HF2⁻ attack on a Ga(OH)2(H2O)-NHGa(OH)2(H2O) cluster representing GaN with Ga–N bond rupture in aqueous medium, 3 further explicit waters, etchant at 1 mol/L, a path on which the metal first binds the new group
functional: ωB97M-V/SMD//B3LYP-D4
remark: this method missed its lab check; includes the metal's uptake of water; the metal may hold too few waters; forms with a further bridge, which can be much lower, were left out
Gibbs free energy of the product complex relative to the separated reactants at 25 °C: -51.4 kJ/mol

am-Al2O3 with a surface F concentration of 7.2 at./nm², surface Al atom (bonded to 4 O and F; 6.3 Å below the adsorbate-free surface's top heavy atom) beside intact adsorbed MgCp2, coverage 0.90 per nm²
functional: r2SCAN ΔSCF on r2SCAN+rVV10 geometries
remark: its lab check passed, but had no case like this; one small patch, and a learned potential made the glass; the surface is metastable, as it has a lower form; partly dissociated, with a bond stretched by over 18%; its calibration, in a metal, may not carry over; a bond of the surface opens
BE(Al 2p3/2) relative to E_vac of the surface prior to adsorption (single-line experimental calibration): 80.73 eV

the reactant complex of the gas-phase ligand exchange Co(tmeda)Cl2 + AlH(CH3)2 → CoH(tmeda)Cl + Al(CH3)2Cl, quartet; tmeda: tetramethylethylenediamine
functional: PW6B95-D3(BJ)//ωB97X-D3(BJ)
remark: not checked against measurements
enthalpy relative to the separated reactants at 298 K: -91.9 kJ/mol

quartz (SiO2) (P3221), Ga–Zr complex (Ga_Si–Zr_Si), charge 0, spin 1/2, about C1 symmetry
functional: PBEsol on HSE06 geometries
remark: HSE06, which gave the structure, may spread the hole too far
net spin magnetization summed over all Ga sites: -0.01 electrons
net spin magnetization summed over all O sites: 1.01 electrons
net spin magnetization summed over all Si sites: 0.00 electrons
net spin magnetization summed over all Zr sites: -0.01 electrons

B1-phase ZnO with Hf occupying 2.08% of the cation sites and 2.08% of the cation sites vacant for charge compensation, stress-free, one quasi-random Zn46HfO48 cell
functional: DFT-r2SCAN
remark: not checked against measurements
lattice constant a: 4.276 Å

InGaZnO4 (R3m) with Mn on 11.1% of the In sites (1.4×10²¹ cm⁻³), crystal with Ga and Zn in separate layers, periodic array of neutral dopants, at the undoped r2SCAN lattice, no spin-orbit coupling
functional: HSE06 on r2SCAN geometries
remark: not checked against measurements
zone-folding-corrected conduction-band group velocity relative to the undoped band's, at the Fermi level that one electron per dopant would give: 0.97
retained spectral weight (unfolded conduction band, at the level for 1 electron/dopant): 96 %
proportion of conduction-band wavefunction weight on Mn sites at E_F assuming one electron per dopant: 1.8 %
projected weight of the undoped conduction band on the atom to be replaced, at the level one electron per dopant would reach: 2.9 %

hydroxyl-covered wurtzite-type ZnO(0001) bearing 5.6 bridge-bonded OH groups per square nanometer, Si atom (bonded to H and 3 Cl, and to O of the surface) of intact adsorbed SiHCl3, coverage 0.92 per nm²
functional: PBEsol ΔSCF on r2SCAN+rVV10 geometries
remark: not checked against measurements; the slab has an unscreened polarization field; at best metastable, as a reacted form is lower; a bond of the surface opens
E_B(Si 2p3/2) − E_B(Si 2p3/2 of gaseous SiHCl3, site bonded to H and 3 Cl): -3.45 eV

AlH(CH3)2* → Al(CH3)2* + H* on Al/Ni-terminated NiAl(110) with 3.0 Me-amd per nm², 1.64 nm² cell, Me-amd: N,N'-dimethylacetamidinate
functional: rev-vdW-DF2
remark: this method missed its lab check on clean surfaces' barriers
E_a from the adsorbed reactant: 0.01 eV
transition-state energy relative to the separately adsorbed products: 0.63 eV
transition-state energy relative to the gas-phase reactant: -0.94 eV

I loss from SiH2I2* to give SiH2I* and I* on the Si-terminated (10-12) facet of TaSi2 already carrying 7.9 Br adatoms per nm², 1.53 nm² cell
functional: harmonic transition-state theory on RPBE//rev-vdW-DF2
remark: the layer has a lower arrangement that the search missed; the surface itself rearranges; the layer rearranges into a higher form than its reference, and a lower one may exist; may include a further rebuilding of the surface; only an estimate, as no saddle converged
decadic logarithm of the reactive sticking coefficient at 300 °C in the absence of blocking by the layer: -39.8

sinoite (Si2N2O), Al–Al complex (Al_Si–Al_Si), charge 0, spin 1, about C1 symmetry, nucleus: Si with 1 O at 1.61 Å and 3 N at 1.67 to 1.77 Å, 3.38 Å from the atom with the most spin
functional: DFT-HSE06
spin density integrated over the atom's Voronoi cell: -0.009 electrons
net s-electron spin within the atom's projector augmented-wave sphere: -0.003 electrons
p-projected spin magnetization within the atom's PAW sphere: -0.010 electrons

clean, distorted cubic TaN(100) surface, C atom (bonded to H and 2 C, and to Ta of the surface; C-C 1.37 to 1.48 Å, C-surface Ta 2.82 Å; one of 4 alike) of intact adsorbed benzene, coverage 0.65 per nm²
functional: RPBE ΔSCF on r2SCAN+rVV10 geometries
remark: its lab check passed, but had no case like this; the thin slab distorts; the surface is metastable, as it has a lower form; the slab is probably too thin, so it may be 0.4 eV off
E_B(C 1s) (E_F = 0, calibrated to one experimental line): 284.54 eV

wurtzite BeO (P63mc), interstitial Sb, in the lowest form on its migration path
functional: DFT-r2SCAN
remark: a rival form or path lies close; not checked against measurements
lowest principal value of the defect elastic dipole, q = -1, Fermi energy at the valence-band maximum (expansion positive): 37.8 eV
intermediate principal value of the elastic dipole tensor (positive = expansive) for charge state -1, Fermi level at the VBM: 48.4 eV
elastic dipole tensor, max. principal value (q = -1, E_F at VBM, > 0 for expansion): 67.7 eV

ligand-exchange pathway from SnHCl + SiH4 to SnH2 + SiH3Cl in the gas phase
functional: ωB97X-D3(BJ)
ΔS‡(298 K, 1 bar) relative to separated reactants on the singlet surface: -141.2 J/(mol K)
zero-point energy correction to the activation enthalpy from separated reactants (singlet pathway): 6.9 kJ/mol

reaction Al(C2H5)2(acac)* → Al(C2H5)(acac)* + C2H5* on Al/Cu-terminated θ-CuAl2(101), acac: acetylacetonate
functional: harmonic transition-state theory on r2SCAN+rVV10//rev-vdW-DF2
remark: the same calculation in rev-vdW-DF2 missed its lab check on barriers; the saddle has no imaginary mode on a rigid slab; the surface itself rearranges; the barrier may be too low, as DFT didn't follow the whole path; the barrier may be far too high, as the path may not begin at the reactant's lowest pose
200 °C forward rate constant, log10(k/s⁻¹): 1.2
300 °C forward rate constant, log10(k/s⁻¹): 3.1
400 °C forward rate constant, log10(k/s⁻¹): 4.5
lg(k_rev/s⁻¹) at 300 °C, site-normalised, unit coverages: -3.4
log10 of the reaction probability per incident gas molecule at 300 °C: -5.3

SiC (P63mc), interstitial oxygen at an a-type threading edge dislocation (TED), 4H polytype, Burgers vector 1/3⟨11-20⟩, line along [0001], glide plane (1-100), lowest core structure found, one defect per 10.1 Å of line
functional: DFT-r2SCAN
remark: this method missed its lab check in Si; the clean core has a lower form, which was corrected for; may not be converged with the cell's size; a better reconstructed core would probably bind less
binding energy to the dislocation (positive = attractive) at a Fermi level 0.69 eV above the VBM: 7.26 eV
binding energy to the dislocation (positive = attractive) at a Fermi level 1.38 eV above the VBM: 6.59 eV

acid-promoted hydrolysis of the Ge–N linkage in GeF3-NH2, a molecular model of surface-oxidised germanium nitride, by H3O⁺ in the aqueous phase, 3 further explicit waters, etchant at 1 mol/L, associative path
functional: DLPNO-CCSD(T)/CBS//B3LYP-D4 plus ωB97M-V/SMD solvation
remark: this method missed its lab check; the change with temperature is unreliable
common logarithm of the transition-state theory (TST) rate per bond per second in 1 molar etchant at 80 °C: -1.9
common logarithm of the transition-state theory (TST) rate per bond per second in 1 molar etchant at 160 °C: 0.9

β-Si3N4, Al–C complex (Al_Si–C_N), in its lowest form at each charge
functional: DFT-HSE06
remark: the pair may not be bound; its two charges lie on unlike sites or axes; not checked against measurements
transition level ε(0/−) measured from the VBM: 1.96 eV
linear pressure coefficient of ε(0/-1) − E_VBM: 20 meV/GPa
rate of change with pressure of E_C − E_T for the (0/-1) level: -6 meV/GPa

tetragonal SrTiO3 (I4/mcm), Mg on Ti's site next to a vacancy of O, charge 0, on the O site with 2 Ti at 1.96 Å and 4 Sr at 2.76 Å, atom: Ti with 5 O at 1.78 to 1.94 Å, 2.1 Å from the defect
functional: HSE06 ΔSCF on r2SCAN geometries
remark: such values missed their lab check, which had only other elements
E_B(Ti 2p) − E_B(Ti 2p, perfect crystal): -0.37 eV

Si, Se–Te complex (Se_Si–Te_Si), charge +1, spin 1/2, about C3v symmetry, nucleus: Si with 3 Si at 2.33 to 2.35 Å and 1 Te at 2.57 Å, 4.83 Å from the atom with the most spin, mean of 3 alike
functional: PBEsol on HSE06 geometries
remark: probably depends on the cell's size; sensitive to the k-mesh; the isotropic part lacks core polarization
isotropic hyperfine interaction with the ²⁹Si nucleus: -2.32 MHz
²⁹Si anisotropic hyperfine parameter b (with A∥ = a + 2b): -1.43 MHz

additional magnesium atom in the amorphous Na2Si2O5 matrix, charge +2, Fermi level at mid-gap, mean over cells' lowest sites
functional: PBEsol on r2SCAN geometries
remark: not checked against measurements; a learned potential made the glass
solution energy referenced to bulk Mg: -2.65 eV
E_sol (ref. free Mg atom): -4.37 eV

IrSi (Pnma), vacancy-mediated Pt diffusion, on Ir's site, paired with a vacancy of Ir, axes b < a < c
functional: DFT-r2SCAN
net Bader charge of the Pt atom in the transition state: -1.15 e
m_Pt at the TS: 0 μ_B
relaxation volume ΔV_rel at the transition state: 2.8 Å^3
shortest Pt–Si separation in the transition-state geometry: 2.40 Å
shortest Pt–Ir separation in the transition-state geometry: 2.79 Å

loss of one H atom from adsorbed CH3CH(CH3)OH to the Ru(0001) surface, leaving CH3CH(CH3)O* and H*, at an oxygen precoverage of 9.8 atoms per nm², 1.02 nm² cell
functional: RPBE//rev-vdW-DF2
E_a from the adsorbed reactant: 1.36 eV
coverage-induced shift of the transition-state energy from its clean-surface value, both relative to the gas phase: 0.27 eV

GaMe3 adsorbed on bare Re(0001), coverage 0.95 per nm², intact
functional: vdW-DF2
remark: at best metastable, as a reacted form is lower in r2SCAN+rVV10
shortest adsorbate–surface Ga–Re distance: 2.90 Å

gallium zinc oxide (amorphous, 5 Ga per 1 Zn), O atom (neighbours Ga at 1.77 Å (which has 4 O), Ga at 1.78 Å (4 O); 2.84 Å from the defect) at an O vacancy (charge +2; the missing O was bonded to 3 Ga; nearest metals Ga at 2.2 Å, Ga at 2.4 Å, Ga at 2.5 Å, Ga at 2.5 Å and Ga at 2.8 Å), 1 eV broadening, energy scale calibrated to ZnO's measured peak
functional: r2SCAN with half a core hole
remark: such values missed their lab check; a learned potential made the glass; includes a lasting rearrangement of the glass
O K-edge XANES onset energy at σ = 0.25 Mb: 531.76 eV
center of gravity of the O K-edge absorption from 528 to 548 eV: 538.80 eV
oxygen K-edge absorption peak energy (1st of 4 peaks): 535.7 eV
O K-edge XAS peak position (peak 2 of 4): 540.4 eV
O K-edge XAS peak energy E_peak (3rd of 4): 542.5 eV
O K-edge XANES peak energy (peak 4 of 4): 545.3 eV